## Cr3W(PO4)6 (P1, triclinic)
r2SCAN+U and HSE06 results
max. longitudinal piezo coefficient e: 0.84 C m⁻²
max. longitudinal piezo coefficient d: 8.2 pC/N
maximum shear piezoelectric coefficient d: 14.2 pC/N
magnitude of the hydrostatic piezoelectric coefficient dh: 3.2 pC/N
highest longitudinal piezoelectric coefficient g: 44.6 mV m/N
highest electromechanical coupling constant K² (thickness mode): 3.0 %

## lithium orthoniobate (Li3NbO4) (I-43m, cubic)
DFT (r2SCAN) results
max. longitudinal piezo coefficient e: 0.06 C m⁻²
max. longitudinal piezo coefficient d: 0.3 pC/N
maximum shear piezoelectric coefficient d: 0.5 pC/N
magnitude of the hydrostatic piezoelectric coefficient dh: 0.0 pC/N
highest longitudinal piezoelectric coefficient g: 2.0 mV m/N
highest electromechanical coupling constant K² (thickness mode): 0.0 %

## SrLa3MgAlO8 (Amm2)
DFT (r2SCAN) results
max. longitudinal piezo coefficient e: 0.53 C m⁻²
max. longitudinal piezo coefficient d: 2.7 pC/N
maximum shear piezoelectric coefficient d: 5.1 pC/N
magnitude of the hydrostatic piezoelectric coefficient dh: 1.1 pC/N
highest longitudinal piezoelectric coefficient g: 8.4 mV m/N
highest electromechanical coupling constant K² (thickness mode): 0.3 %

## Cd3TeS2 (Fdd2, orthorhombic)
r2SCAN+rVV10 and r2SCAN results
max. longitudinal piezo coefficient e: 0.29 C m⁻²
max. longitudinal piezo coefficient d: 6.2 pC/N
maximum shear piezoelectric coefficient d: 10.8 pC/N
magnitude of the hydrostatic piezoelectric coefficient dh: 0.3 pC/N
highest longitudinal piezoelectric coefficient g: 68.8 mV m/N
highest electromechanical coupling constant K² (thickness mode): 1.1 %

## La5GaSe8 (I-4, tetragonal)
r2SCAN+rVV10 and r2SCAN results
max. longitudinal piezo coefficient e: 0.72 C m⁻²
max. longitudinal piezo coefficient d: 14.2 pC/N
maximum shear piezoelectric coefficient d: 31.6 pC/N
magnitude of the hydrostatic piezoelectric coefficient dh: 0.0 pC/N
highest longitudinal piezoelectric coefficient g: 50.4 mV m/N
highest electromechanical coupling constant K² (thickness mode): 1.9 %

## h-indium manganite (P63cm, hexagonal)
r2SCAN+U and HSE06 results
max. longitudinal piezo coefficient e: 0.57 C m⁻²
max. longitudinal piezo coefficient d: 2.9 pC/N
maximum shear piezoelectric coefficient d: 3.5 pC/N
magnitude of the hydrostatic piezoelectric coefficient dh: 0.3 pC/N
highest longitudinal piezoelectric coefficient g: 18.7 mV m/N
highest electromechanical coupling constant K² (thickness mode): 0.7 %

## Nd4O4Se3 (Amm2, orthorhombic)
DFT (r2SCAN) results
max. longitudinal piezo coefficient e: 1.07 C m⁻²
magnitude of the hydrostatic piezoelectric coefficient dh: 0.6 pC/N
highest longitudinal piezoelectric coefficient g: 177 mV m/N
highest electromechanical coupling constant K² (thickness mode): 4.2 %
maximum thickness-shear electromechanical coupling coefficient k²: 38.4 %
highest e31,f under substrate clamping: 2.48 C m⁻²

## ZrTi2O6 (Cm, monoclinic)
DFT (r2SCAN) results
max. longitudinal piezo coefficient e: 3.22 C m⁻²
max. longitudinal piezo coefficient d: 30.2 pC/N
maximum shear piezoelectric coefficient d: 70.9 pC/N
magnitude of the hydrostatic piezoelectric coefficient dh: 5.8 pC/N
highest longitudinal piezoelectric coefficient g: 60.9 mV m/N
highest electromechanical coupling constant K² (thickness mode): 10.4 %